First-principles data

We ran GGA-PBE on orthorhombic Nb2WCN2 (No. 46) and found that its volume is 11 Å³/atom.